Calculated properties

r2SCAN run on PdAu2InSb2 (P-4m2, #115) finished: E_form = 0.0 eV/atom
PBEsol+SOC run on ordered PbS0.4Te0.6 (C2/m, #12) (remark: doubtful: it includes the strain energy of another functional's geometry) finished: E_form = -0.4 eV/atom
rSCAN run on CrB-type VB (Cmcm) finished: E_form = -0.9 eV/atom; vs expt.: formation enthalpy = -138.49 kJ/mol (298 K)
HSE06 run on Na4Sn2Se3STe2 (P1) finished: E_form = -0.8 eV/atom